Calculated properties

formula  space group  functional  remark  result  observed
orthorhombic CoTe$_{2}$O$_{5}$  Pbcn, No. 60  r2SCAN+U  -  shear modulus μ 34.4 GPa; Young's modulus 88.5 GPa; Poisson ratio 0.29; theoretical density 5.57 g/cm^3; modulus of hydrostatic compression 68.7 GPa; universal anisotropy index (5G_V/G$_{R}$ + K$_{V}$/K$_{R}$ − 6) 0.55  -
monoclinic Cu$_{2}$CdGeTeS$_{3}$  Cm, No. 8  r²SCAN  -  elastic constant C$_{46}$ -1.0 GPa  -
monoclinic MnTa$_{4}$C$_{2}$S$_{4}$  P2/m, No. 10  HSE06  -  calculated electronic band gap 0.00 eV  -
orthorhombic Ag$_{3}$TeS$_{4}$  Pmn2$_{1}$, No. 31  r2SCAN+rVV10  -  ⟨V$_{Bader}$⟩(Ag) 21.3 Å3; ⟨V$_{Bader}$⟩(Te) 23.5 Å3; ⟨V$_{Bader}$⟩(S) 25.0 Å3  -
AcCrSbO6  Cc  r2SCAN+U shifted to the HSE06 gap  -  n$_{∞}$ 2.00; ε$_{∞}$ 3.99; refractive index n (λ = 589 nm) 2.06; optical birefringence (λ → ∞) 0.074; birefringence at 589 nm 0.090; Abbe coefficient 17  -
monoclinic BiCo$_{3}$O$_{8}$  C2/m, No. 12  r2SCAN+U  -  separation of the two highest valence bands in the VBM spin channel 0.00 eV  -
tetragonal Sr$_{2}$Pd$_{4}$Ga$_{3}$Al  P-4m2, No. 115  r²SCAN  -  DOS at the Fermi level 0.50 per eV per atom  -
monoclinic Au$_{3}$GaSn  P2$_{1}$/m, No. 11  r²SCAN  -  plasma frequency 5.90 eV; root-mean-square Fermi velocity 9.08 ×10⁵ m/s; product of electrical resistivity ρ and carrier mean free path λ 13.6 ×10⁻¹⁶ Ω m²; lowest free-carrier plasma energy 4.92 eV; ω$_{p}$,max 6.55 eV; best-axis ρλ 11.5 ×10⁻¹⁶ Ω m²  -
triclinic Bi$_{2}$N$_{2}$Se$_{3}$  P-1, No. 2  r2SCAN+rVV10  -  first-neighbor distance r(N–N) 1.09 Å; first-neighbor distance r(Bi–Se) 2.70 Å  -
tetragonal Sc$_{2}$TiZn$_{3}$  P4/mmm, No. 123  r²SCAN  -  E$_{form}$ -0.34 eV/atom  -
orthorhombic Mg$_{3}$Mn$_{4}$O$_{7}$  Immm, No. 71  r2SCAN+U  -  distance to the convex hull 27 meV/atom; theoretical density 4.66 g/cm^3  -
rhombohedral bismuth ferrite  R-3, No. 148  r2SCAN+U  -  total magnetic moment per atom 0.00 Bohr magnetons per atom  BiFeO3 (perovskite): saturation moment per atom 0.01 μB (in a saturating field, 5 K, weak ferromagnetism of canted antiferromagnet, epitaxial film, SQUID magnetometry)
orthorhombic ordered TiGa$_{0.5}$Al$_{1.5}$  Cmmm, No. 65  r²SCAN  -  plasma frequency 3.59 eV; root-mean-square Fermi velocity 4.50 ×10⁵ m/s; product of electrical resistivity ρ and carrier mean free path λ 18.4 ×10⁻¹⁶ Ω m²; lowest free-carrier plasma energy 3.01 eV; ω$_{p}$,max 4.10 eV; best-axis ρλ 13.8 ×10⁻¹⁶ Ω m²  -
ThIr3B2  P6/mmm  r²SCAN  -  ratio of absorption cross-section to particle volume for a small sphere suspended in water at wavelengths of 400 to 700 nm 14 μm²/μm³; ratio of absorption cross-section to particle volume for a small sphere suspended in water at wavelengths of 700 to 1350 nm 3.2 μm²/μm³  -
tetragonal Zr$_{3}$Te$_{2}$  I4/mmm, No. 139  r2SCAN+rVV10  metallic, and in good metals electrons carry most of the heat  bulk/shear modulus ratio 1.40; longitudinal sound velocity 3.88 km s⁻¹; shear sound velocity 2.35 km s⁻¹; mean sound speed 2.59 km s⁻¹; θ$_{Debye}$ 262 K; minimal lattice thermal conductivity (k$_{min}$) 0.55 W/(m·K)  -
orthorhombic BaAu$_{5}$Si$_{2}$  Immm, No. 71  r²SCAN  -  theoretical density 11.9 g/cm^3  -